formula & space group & system & functional & remark & average electron effective mass [m0] \\
\hline
ordered SeIBr$_{0.75}$Cl$_{0.25}$ & P1 & - & rVV10 & - & 0.73 \\
ordered ZrPtGe$_{0.5}$Sn$_{0.5}$ & R3m & - & DFT (PBEsol) & - & 0.95 \\
ScSiSe$_{3}$ & R$\bar{3}$ & - & rVV10 & - & 0.96 \\
copper gallium scandium sulfide Cu$_{2}$GaScS$_{4}$ & I$\bar{4}$2m & - & DFT (PBEsol) & - & 0.84 \\
ordered Au$_{3}$Ta$_{0.5}$Nb$_{0.5}$S$_{4}$ & P$\bar{4}$m2 & - & BLYP & - & 0.23 \\
Cu2MgSiTe4 & #121 & - & r2SCAN meta-GGA & - & 0.35 \\
KZn2AlS4 & #121 & - & r2SCAN meta-GGA & - & 0.23 \\
ordered Mg$_{0.125}$Hg$_{0.25}$Zn$_{0.625}$S & P3m1 & - & TASK & - & 0.31 \\
ScSiTe3 & P-31m & - & SCAN+rVV10 & - & 0.51 \\
copper gold aluminum oxide CuAuAl$_{2}$O$_{4}$ & P$\bar{6}$m2 & 1/1 SL & GAM & - & 0.62 \\
Ba4SrTe5 & I4/mmm & - & BLYP & doubtful & 0.40 \\
CaAuO2 & C2/m & - & DFT (PBEsol) & - & 0.35 \\
titanium orthosilicate (TiSiO$_{4}$) & Pnc2 & - & r2SCAN meta-GGA & - & 2.38 \\
cesium rubidium iridium telluride CsRb$_{2}$Ir$_{3}$Te$_{6}$ & Cm & - & optB88-vdW & doubtful & 0.26 \\
platinum tin sulfide PtSnS & Pca2$_{1}$ & - & DFT (PBEsol) & - & 0.21 \\
AlInSe4 & C2/m & - & r2SCAN+D3(BJ) & - & 0.72 \\
magnesium cadmium mercury sulfide MgCdHgS$_{3}$ & P$\bar{4}$m2 & - & r2SCAN meta-GGA & - & 0.18 \\
zinc titanium nitride (ZnTiN$_{2}$) & I$\bar{4}$2d & - & WC & - & 0.70 \\
BaSrCu2S2F2 & P4mm & - & PBEsol+U & - & 0.40 \\
PbSb2O6-type CaSb2O6 & P-31m & -3% biaxial strain in the (0001) plane & mBJ & - & 0.60 \\
cesium barium bromide CsBaBr$_{3}$ & R$\bar{3}$c & - & TASK & - & 0.88 \\
francium sodium gallium fluoride Fr$_{2}$NaGaF$_{6}$ & Fm$\bar{3}$m & - & r2SCAN meta-GGA & - & 0.42 \\
ordered Mg$_{0.5}$Zn$_{0.5}$Ga$_{2}$O$_{4}$ & R3m & - & DFT (PBEsol) & - & 0.24 \\
In$_{2}$BAs$_{2}$Sb & Imm2 & - & r2SCAN meta-GGA & - & 0.04 \\
ordered Sn$_{0.5}$Ge$_{0.5}$S$_{0.5}$Te$_{0.25}$Se$_{0.25}$ & Pm & - & vdW-DF3-opt1 & - & 0.27 \\
Zn2GeTe4 & I-4 & - & WC & doubtful & 0.07 \\
Rb$_{2}$P$_{2}$SO$_{5}$ & Imm2 & - & r2SCAN meta-GGA & - & 0.64 \\
BaSr3AsSbBr2 & Pm & - & HSE06 hybrid DFT & doubtful & 0.35 \\
MgGeSnS$_{3}$ & P3m1 & - & r2SCAN meta-GGA & - & 0.32 \\
ordered Cs$_{0.5}$Rb$_{0.5}$LiTe & P4mm & - & HSE06 hybrid DFT & - & 0.26 \\
YSbV$_{2}$O$_{8}$ & I$\bar{4}$m2 & - & DFT-LDA & - & 1.30 \\
lithium rubidium potassium antimonide LiRbKSb & F$\bar{4}$3m & - & r2SCAN meta-GGA & - & 0.13 \\